Computed values

Hf2TiNi4Si4 [Immm], neutral silicon-on-nickel antisite, supercell of 33 atoms by r2SCAN → DOS within ~0.4 eV of E_F 0.438 states/eV per atom
Sc2Co3Si [P6_3/mmc], germanium substitutional on silicon, site fraction 1/6 by HSE06 → DOS within ~0.4 eV of E_F 0.411 states/eV per atom
In7AlPSb7 [Pm] by MS1 → DOS within ~0.4 eV of E_F 0.382 states/eV per atom
B6C [R-3m], gallium substitutional on boron (next to 1 C), site fraction 1/48 by HSE06 → DOS within ~0.4 eV of E_F 0.085 states/eV per atom
HfTaNb [P3m1] by rMS-RPBEl → DOS within ~0.4 eV of E_F 1.283 states/eV per atom
Pd2Ge3 [Pnma], cobalt substitutional on palladium (6-fold site), 12.5% Co doping by r²SCAN-L → DOS within ~0.4 eV of E_F 0.335 states/eV per atom
Mo2RhPt [Pmm2] by PBEsol → DOS within ~0.4 eV of E_F 0.630 states/eV per atom
HfZrC2 [P3m1], tantalum substitutional on zirconium (site 2 of 3), site fraction 1/9 by PBEsol → DOS within ~0.4 eV of E_F 0.161 states/eV per atom